DFT results

According to r2SCAN + spin-orbit coupling, holes in Li3Ba2TaN4 (C2/c) has a thermopower at 600 K for a doping level of 1e+18 cm⁻³ of 796 uV/K, a thermopower at 600 K for a doping level of 1e+19 cm⁻³ of 598 uV/K, a thermopower at 600 K for a doping level of 1e+20 cm⁻³ of 400 uV/K and a thermopower at 600 K for a doping level of 1e+21 cm⁻³ of 203 uV/K.
At the r2SCAN+rVV10 and r2SCAN level, LiClO4·3H2O (P6_3mc, #186) (remark: signs depend on the cell's orientation) shows an e15 coefficient of 0.00 C/m², an e31 coefficient of 0.08 C/m² and an e33 coefficient of 0.13 C/m².
According to r2SCAN+U, Ba7Fe(BO3)6 (R-3) (remark: without LO-TO splitting) has a highest optical phonon frequency at Γ of 1251 cm⁻¹.
According to r2SCAN+U, MgFeRhO4 (P4122) has a max. phonon frequency of 689 cm⁻¹, a phonon band centre of 391 cm⁻¹, an equivalent Debye temperature for the first phonon frequency moment of 750 K, a width of the largest phonon bandgap of 15 cm⁻¹, a vibrational zero-point energy of 72.7 meV atom⁻¹ and a constant-volume specific heat (Cv, 298 K) of 0.520 kJ/(kg K).
At the DFT-r2SCAN level, Zr5SiSb3 (P6_3/mcm, #193) shows a Drude plasma energy of 2.6 eV, an RMS Fermi speed of 0.35 ×10⁶ m/s, a N(EF) for both spins of 0.43 per eV per atom, an Eliashberg coupling constant λ of 0.35, a transport electron-phonon coupling constant of 0.34 and a λtr-weighted median phonon energy of 18 meV.
According to r2SCAN+U, Ca2Fe2O5 (Pnma) has a frequency-pressure slope of the highest phonon mode of 5.8 cm-1/GPa, a −∂ln ν/∂ln V for the topmost phonon mode of 1.09, a minimum of −∂ln ωi/∂ln V over modes with ωi ≥ 50 cm-1 of -0.4 and a modulus of volume elasticity of 138 GPa.
At the r2SCAN and r2SCAN+rVV10 level, Bi2In4S9 (P2_1/m, #11) shows a highest polar longitudinal optical phonon frequency of 365 cm⁻¹.
According to r2SCAN + spin-orbit coupling, KInTe2 (I4/mcm, #140) (remark: The undoped crystal's own electrons and holes change the coefficient by 10 μV/K or more up to 10¹⁸ per cm³ at 900 K, and the second set's often at heavier doping and lower temperature too. Those values hang on the gap, and on giving electrons and holes the same relaxation time. r2SCAN usually makes a gap too narrow. HSE06 gives these bands a gap of 1.58 eV) has an undoped electrical conductivity over relaxation time along the a axis at 900 K of 0.0041 ×10¹⁸ per Ω m s and an intrinsic c-axis conductivity per unit relaxation time (σc/τ) at T = 900 K of 0.0061 ×10¹⁸ per Ω m s.